Computed values

[MVS] Mn2CuGa [F-43m]: density of electronic states g(E) within roughly 0.2 eV on either side of the Fermi level = 0.431 states/eV per atom, ⟨v_F⟩ = 3.665 10⁵ m/s, spin polarisation in the vicinity of the Fermi level = -22.85 %, maximum spin magnetic moment on a single atom = 3.523 Bohr magnetons
[LDA (VWN)] tetragonal VMo8 [I4/mmm]: density of electronic states g(E) within roughly 0.2 eV on either side of the Fermi level = 0.568 states/eV per atom
[vdW-DF-C09] orthorhombic TaMoB [Cmcm]: density of electronic states g(E) within roughly 0.2 eV on either side of the Fermi level = 0.371 states/eV per atom
[HSE12s] monoclinic WP4 [C2/c]: density of electronic states g(E) within roughly 0.2 eV on either side of the Fermi level = 0.045 states/eV per atom